r²SCAN gives a substitutional Ni impurity at the In site (6-fold site) in Pd2In3 (space group No. 164) (1 out of 18) a DOS near E_F (about ±0.4 eV) of 0.414 states/eV per atom.
r2SCAN+D3(BJ)-ATM+SOC gives a neutral Se-on-S antisite (site 4 of 6) in TaMoS3Se (space group No. 156) (36-atom simulation cell, with respect to the elemental phases) (remark: doubtful: it includes the strain energy of another functional's geometry) a ΔE_f of 0.39 eV.
HSE06 gives a neutral C-site vacancy (site 1 of 5) in Si7C5 (space group No. 6) (calculated in a cell of 48 atoms) a DOS near E_F (about ±0.4 eV) of 0.140 states/eV per atom.
PBEsol predicts that MgPd2Cu (space group No. 225) (remark: without LO-TO splitting) has a highest phonon wavenumber at q = 0 (without LO–TO splitting) of 295 cm-1.
HSE06 gives Si substituting for Ge in Hf3GeCN (space group P-3m1) (1 in 6) (remark: doubtful: it includes the strain energy of another functional's geometry) a substitutional energy of 0.10 eV.
WC gives the (110) surface of Ag3Cu (space group P4/mmm) (8.0 Å film) (remark: doubtful) a DOS near E_F (about ±0.2 eV) of 0.362 states/eV per atom.
r²SCAN predicts that ScTiIr (space group No. 157) has a unit-cell edge length a of 6.554 Å and a unit-cell edge length c of 4.376 Å.
LDA gives Li2SnS2O (space group No. 1) (remark: doubtful: it includes the strain energy of another functional's geometry) an alloy formation enthalpy from the Cmc21 parent compounds Li2SnO3 and Li2SnS3 of 23.44 meV/atom.
PBEsol predicts that the (100) surface of Sc3Pt2Al (space group Immm) (3.5 Å film) has a DOS near E_F (about ±0.2 eV) of 0.993 states/eV per atom.
SOGGA predicts that a neutral Ti-site vacancy in Ba2TiFeO6 (space group No. 225) (calculated in a cell of 40 atoms) has a DOS near E_F (about ±0.4 eV) of 0.455 states/eV per atom, a near-E_F spin polarization of 15.26 %, a net spin magnetisation per cell of 11.61 μB and a highest spin magnetic moment among all atomic sites of 2.206 μB.
OFR2 predicts that neutral Cu in an interstitial position in fluorite uranous oxide (24-atom simulation cell, O-rich chemical potentials) (remark: doubtful: it includes the strain energy of another functional's geometry) has a ΔE_f of 3.61 eV.
r2SCAN+SOC predicts that the (100) facet of CaAuAl (space group No. 129) (19.3-Å-thick slab) has a surface energy σ of 1.00 J/m2.
BEEF-vdW gives a neutral S-on-Ni antisite in NiAsS (space group P213) (24-atom cell, from the pure elements) a ΔE_f of 1.93 eV.
HISS gives the (100) facet of Cs2TcBr4I2 (space group No. 139) (3.9-Å-thick slab) a DOS near E_F (about ±0.2 eV) of 0.625 states/eV per atom.
r2SCAN+SOC gives the (001) facet of B19 VPt (space group No. 51) (19.0-Å-thick slab) a DOS near E_F (about ±0.2 eV) of 1.052 states/eV per atom.
PBEsol gives CoPt3Ni3 (space group Imm2) a K_0 of 250 GPa.